Computed values

According to DFT-r2SCAN, Ba3Pt8Cu (R3m) has a reflectivity at 450 nm of 46 %, a reflectivity at 550 nm of 54 %, a reflectivity at 633 nm of 57 % and a reflectivity at 650 nm of 57 %. According to DFT-r2SCAN, YSc2Zn (Immm) has a reflectivity at 450 nm of 50 %, a reflectivity at 550 nm of 51 %, a reflectivity at 633 nm of 48 % and a reflectivity at 650 nm of 49 %. According to DFT-r2SCAN, Nb4WMn5 (P4/mmm) has a reflectivity at 450 nm of 61 %, a reflectivity at 550 nm of 62 %, a reflectivity at 633 nm of 65 % and a reflectivity at 650 nm of 64 %. According to DFT-r2SCAN, Zn3InGa3 (P6_3/mmc) has a reflectivity at 450 nm of 86 %, a reflectivity at 550 nm of 86 %, a reflectivity at 633 nm of 86 % and a reflectivity at 650 nm of 86 %. According to DFT-r2SCAN, LaPd7As2 (I4/mmm) has a reflectivity at 450 nm of 49 %, a reflectivity at 550 nm of 49 %, a reflectivity at 633 nm of 45 % and a reflectivity at 650 nm of 45 %. According to DFT-r2SCAN, La3Au8Al3 (C2/m) has a reflectivity at 450 nm of 52 %, a reflectivity at 550 nm of 55 %, a reflectivity at 633 nm of 56 % and a reflectivity at 650 nm of 57 %. At the r2SCAN+rVV10 level, NbSe2S (P2_1/m) shows a reflectivity at 450 nm of 32 %, a reflectivity at 550 nm of 40 %, a reflectivity at 633 nm of 42 % and a reflectivity at 650 nm of 42 %. According to DFT-r2SCAN, Ca3Ag2Al4 (C2/m) has a reflectivity at 450 nm of 55 %, a reflectivity at 550 nm of 67 %, a reflectivity at 633 nm of 69 % and a reflectivity at 650 nm of 69 %. At the DFT-r2SCAN level, Sr2Au6ZnSn (C2/m) shows a reflectivity at 450 nm of 64 %, a reflectivity at 550 nm of 63 %, a reflectivity at 633 nm of 66 % and a reflectivity at 650 nm of 67 %. According to DFT-r2SCAN, Ba2Zn3In4Sn (P-4m2) has a reflectivity at 450 nm of 61 %, a reflectivity at 550 nm of 58 %, a reflectivity at 633 nm of 58 % and a reflectivity at 650 nm of 57 %. At the DFT-r2SCAN level, Sc4AuInC2 (P-6m2) shows a reflectivity at 450 nm of 47 %, a reflectivity at 550 nm of 50 %, a reflectivity at 633 nm of 45 % and a reflectivity at 650 nm of 44 %. According to DFT-r2SCAN, Sr2AlSi3 (Imm2) has a reflectivity at 450 nm of 36 %, a reflectivity at 550 nm of 39 %, a reflectivity at 633 nm of 42 % and a reflectivity at 650 nm of 44 %.